Simulation summary

crystal, symmetry, theory, average nearest-neighbor distance around Hg (CN = 8) [Å]
Ba6ZnHg2In3, "Immm, orthorhombic", DFT-PBEsol, 3.578